r2SCAN+rVV10 predicts that the etch step (*NH)SiF3 + HCl(g) → *NH2 + SiClF3(g) (HCl breaking the last Si-N back bond) on α-cristobalite SiO2(101) at a single-silanol coverage of 4.9 groups/nm² (cell area 1.63 nm²) (remark: the reference surface relaxed to a lower form) has a length of the new nitrogen–hydrogen bond in the reaction product of 1.02 Å.
r2SCAN+rVV10 gives the etch step (*N)Si(OH)3 + H2O(g) → *NH + Si(OH)4(g) (H2O breaking the last Si-N back bond; once the site has reacted with 2 H2O) on NH2/NH-terminated a-Si3N4 (4.3 NH2 nm⁻², 4.3 NH nm⁻²) (scission of the 1.71 Å bond at the Si with starting bonds Si-O 1.63, 1.64, 1.64 Å and Si-N 1.71 Å, in-plane cell area 1.16 nm²) (remark: its edge-sharing tetrahedra may be unusually reactive; one patch of a glass that a learned potential made; one site of one small amorphous model; the surface is metastable, as it has a lower form) a length of the new nitrogen–hydrogen bond in the reaction product of 1.01 Å.